{"compound": "Sc2MnSe2S2", "space_group": "Cm, #8", "method": "hybrid DFT (HSE06)", "theoretical bandgap [eV]": 1.8}
{"compound": "NbHf3C4", "space_group": "R-3m, #166", "method": "DFT (r2SCAN)", "V/N [Å^3/atom]": 12}
{"compound": "Cd3SiO5", "space_group": "P-43m, #215", "method": "DFT (r2SCAN)", "electronic contribution to the dielectric constant from r2SCAN": 4.39}
{"compound": "Bi2O2Te", "space_group": "I4/mmm, #139", "method": "DFT (r2SCAN)", "calculated density [g/cc]": 9.43, "E_compound − E_competing phases [meV per atom]": -7, "cohesion energy [eV atom⁻¹]": 3.46}
{"compound": "SnCdAg2Te3S", "space_group": "P1, #1", "system": "light: lamp, lifetime: 1, gap: HSE06, bands: semilocal", "method": "AMSET (on r²SCAN's bands)", "electron drift mobility in the PV cell [cm²/(V s)]": 1185.3, "μh in the photovoltaic cell [cm²/(V s)]": 75.8}
{"compound": "K2Se3", "space_group": "Cmc21, #36", "method": "diffusion Monte Carlo on cohesion (with LDA's fixed nodes, against r²SCAN)", "diffusion Monte Carlo correction to the cohesive energy [eV atom⁻¹]": 0.01}
{"compound": "Ti3IrN", "space_group": "Cmcm", "method": "DFT (PBEsol)", "theoretical bandgap [eV]": 0.0}
{"compound": "Al2CaSe2S2", "space_group": "Cccm, #66", "system": "gap: HSE06, wavelength: 589, thickness: 500", "method": "DFT (r2SCAN)", "theoretical Kane parameter Ep for the transition across the lowest direct bandgap [eV]": 0.00}
{"compound": "orthorhombic CoTmO3 (100)", "system": "nonmagnetic calculation", "method": "r²SCAN+U", "surface formation energy [J/m²]": 2.0}
{"compound": "ThPd3", "space_group": "Pm-3m", "system": "(100) surface", "method": "DFT (r2SCAN)", "surface formation energy [J/m²]": 1.3}
{"compound": "AgNaF2", "space_group": "R-3m, #166", "method": "DFT (r2SCAN)", "shear modulus [GPa]": 13, "modulus of elasticity [GPa]": 36}
{"compound": "BaAl2O(BO3)2", "space_group": "R32", "system": "(0001) surface", "method": "DFT (r2SCAN)", "ionisation energy [eV]": 4.0}